First-principles data

| Formula | Theory | Remark | E$_{seg}$ relative to the most stable bulk Ru site (negative = bound) [eV] |
|---|---|---|---|
| Si diffusion along the (10-12)[1-210] symmetric tilt grain boundary in hcp Ru | DFT (PBEsol) | the same calculation in r2SCAN missed its lab check | -1.08 |